Formula  Space group  Functional  Lowest optical phonon at the zone centre (negative if imaginary) [cm⁻¹]
tetragonal C$_2$GePb  P$\bar{4}$m2  optB88-vdW  129.7
tetragonal AsAu$_2$Mn$_2$Sb  P4mm  PET-OMat-S (machine-learned potential)  39.17
orthorhombic IrNiSi  Amm2  MACE-MPA-0 (machine-learned potential)  70.38
tetragonal MgSe$_3$Ti  P4mm  rev-vdW-DF2  -25.85